{"formula": "Pa2N3Cl", "sg": "No. 12", "xc": "r2SCAN+rVV10", "mean onsite force constant of the protactinium atoms [N/m]": 357, "mean onsite force constant of the nitrogen atoms [N/m]": 198, "mean onsite force constant of the chlorine atoms [N/m]": 62}
{"formula": "CaCu5-type Fe5Y", "sg": "No. 191", "xc": "r²SCAN", "mean onsite force constant of the yttrium atoms [N/m]": 109, "mean onsite force constant of the iron atoms [N/m]": 127}
{"formula": "Ba7RhB6O18", "sg": "No. 148", "xc": "r²SCAN", "mean onsite force constant of the barium atoms [N/m]": 105, "mean onsite force constant of the rhodium atoms [N/m]": 500, "mean onsite force constant of the boron atoms [N/m]": 581, "mean onsite force constant of the oxygen atoms [N/m]": 282}
{"formula": "lanthanum cobalt chromium oxide (La2CoCrO6)", "sg": "No. 148", "xc": "r2SCAN+U", "mean onsite force constant of the lanthanum atoms [N/m]": 181, "mean onsite force constant of the cobalt atoms [N/m]": 411, "mean onsite force constant of the chromium atoms [N/m]": 356, "mean onsite force constant of the oxygen atoms [N/m]": 182}
{"formula": "SrCo2O4", "sg": "P21/m", "xc": "r2SCAN+U", "mean onsite force constant of the strontium atoms [N/m]": 155, "mean onsite force constant of the cobalt atoms [N/m]": 465, "mean onsite force constant of the oxygen atoms [N/m]": 246}
{"formula": "ordered Hg0.5Cd0.5S", "sg": "No. 122", "xc": "r2SCAN+rVV10", "mean onsite force constant of the mercury atoms [N/m]": 69, "mean onsite force constant of the cadmium atoms [N/m]": 96, "mean onsite force constant of the sulfur atoms [N/m]": 122}
{"formula": "Cr2VS4", "sg": "Cm", "xc": "r²SCAN", "mean onsite force constant of the chromium atoms [N/m]": 161, "mean onsite force constant of the vanadium atoms [N/m]": 154, "mean onsite force constant of the sulfur atoms [N/m]": 154}
{"formula": "barium zinc tin fluoride (BaZnSnF6)", "sg": "No. 143", "xc": "r²SCAN", "mean onsite force constant of the barium atoms [N/m]": 95, "mean onsite force constant of the zinc atoms [N/m]": 176, "mean onsite force constant of the tin atoms [N/m]": 134, "mean onsite force constant of the fluorine atoms [N/m]": 78}
{"formula": "OsSbS", "sg": "No. 14", "xc": "r²SCAN", "mean onsite force constant of the osmium atoms [N/m]": 333, "mean onsite force constant of the antimony atoms [N/m]": 221, "mean onsite force constant of the sulfur atoms [N/m]": 229}
{"formula": "V4SiSe8", "sg": "No. 216", "xc": "r²SCAN", "mean onsite force constant of the vanadium atoms [N/m]": 156, "mean onsite force constant of the silicon atoms [N/m]": 184, "mean onsite force constant of the selenium atoms [N/m]": 131}
{"formula": "ordered Cs0.2K0.8I", "sg": "No. 71", "xc": "r2SCAN+rVV10", "mean onsite force constant of the cesium atoms [N/m]": 35, "mean onsite force constant of the potassium atoms [N/m]": 24, "mean onsite force constant of the iodine atoms [N/m]": 26}
{"formula": "NaCu2Se2O10H2", "sg": "No. 12", "xc": "r²SCAN", "mean onsite force constant of the sodium atoms [N/m]": 24, "mean onsite force constant of the copper atoms [N/m]": 303, "mean onsite force constant of the hydrogen atoms [N/m]": 255, "mean onsite force constant of the selenium atoms [N/m]": 882, "mean onsite force constant of the oxygen atoms [N/m]": 289}
{"formula": "C2H8B2F6LiNO", "sg": "No. 63", "xc": "r2SCAN+rVV10", "mean onsite force constant of the lithium atoms [N/m]": 60, "mean onsite force constant of the boron atoms [N/m]": 587, "mean onsite force constant of the carbon atoms [N/m]": 855, "mean onsite force constant of the oxygen atoms [N/m]": 600, "mean onsite force constant of the nitrogen atoms [N/m]": 694, "mean onsite force constant of the hydrogen atoms [N/m]": 248}
{"formula": "CaP4O11", "sg": "P21/c", "xc": "r²SCAN", "mean onsite force constant of the calcium atoms [N/m]": 144, "mean onsite force constant of the phosphorus atoms [N/m]": 1046, "mean onsite force constant of the oxygen atoms [N/m]": 409}
{"formula": "chalcophanite (ZnMn3O7·3H2O)", "xc": "r2SCAN+U+rVV10", "mean onsite force constant of the zinc atoms [N/m]": 135, "mean onsite force constant of the manganese atoms [N/m]": 484, "mean onsite force constant of the oxygen atoms [N/m]": 346, "mean onsite force constant of the hydrogen atoms [N/m]": 269}
{"formula": "half-Heusler AlLiGe", "xc": "r²SCAN", "mean onsite force constant of the lithium atoms [N/m]": 46, "mean onsite force constant of the aluminum atoms [N/m]": 119, "mean onsite force constant of the germanium atoms [N/m]": 143}
{"formula": "Ba2H3I", "sg": "No. 164", "xc": "r²SCAN", "mean onsite force constant of the barium atoms [N/m]": 75, "mean onsite force constant of the hydrogen atoms [N/m]": 32, "mean onsite force constant of the iodine atoms [N/m]": 36}
{"formula": "manganese iron oxide (Mn3FeO8)", "sg": "No. 186", "xc": "r2SCAN+U", "mean onsite force constant of the manganese atoms [N/m]": 447, "mean onsite force constant of the iron atoms [N/m]": 304, "mean onsite force constant of the oxygen atoms [N/m]": 234}
{"formula": "ordered Sr0.75Ca0.25Se", "sg": "No. 65", "xc": "r2SCAN+rVV10", "mean onsite force constant of the strontium atoms [N/m]": 83, "mean onsite force constant of the calcium atoms [N/m]": 64, "mean onsite force constant of the selenium atoms [N/m]": 78}
{"formula": "C5H7CdCl2N3O3", "sg": "No. 2", "xc": "r2SCAN+rVV10", "mean onsite force constant of the cadmium atoms [N/m]": 111, "mean onsite force constant of the carbon atoms [N/m]": 827, "mean onsite force constant of the oxygen atoms [N/m]": 460, "mean onsite force constant of the nitrogen atoms [N/m]": 785, "mean onsite force constant of the hydrogen atoms [N/m]": 240, "mean onsite force constant of the chlorine atoms [N/m]": 57}
{"formula": "manganese iron gallium oxide (MnFeGaO4)", "sg": "No. 74", "xc": "r2SCAN+U", "mean onsite force constant of the manganese atoms [N/m]": 178, "mean onsite force constant of the iron atoms [N/m]": 243, "mean onsite force constant of the gallium atoms [N/m]": 256, "mean onsite force constant of the oxygen atoms [N/m]": 201}
{"formula": "cesium potassium calcium antimonide (CsKCa2Sb2)", "sg": "No. 99", "xc": "r2SCAN+rVV10", "mean onsite force constant of the cesium atoms [N/m]": 25, "mean onsite force constant of the potassium atoms [N/m]": 13, "mean onsite force constant of the calcium atoms [N/m]": 71, "mean onsite force constant of the antimony atoms [N/m]": 66}
{"formula": "Lu4Hf3O12", "sg": "P-1", "xc": "r²SCAN", "mean onsite force constant of the lutetium atoms [N/m]": 250, "mean onsite force constant of the hafnium atoms [N/m]": 373, "mean onsite force constant of the oxygen atoms [N/m]": 206}
{"formula": "lanthanum aluminum vanadium oxide (La2AlVO6)", "sg": "No. 14", "xc": "r2SCAN+U", "mean onsite force constant of the lanthanum atoms [N/m]": 180, "mean onsite force constant of the aluminum atoms [N/m]": 300, "mean onsite force constant of the vanadium atoms [N/m]": 354, "mean onsite force constant of the oxygen atoms [N/m]": 190}